formula & symmetry & case & method & root-mean-square displacement of Rb along one axis at 298 K by r2SCAN [Å] \\
\hline
RbTlSe2 & I4/mcm, tetragonal & element: Rb & r2SCAN+rVV10, harmonic & 0.154 \\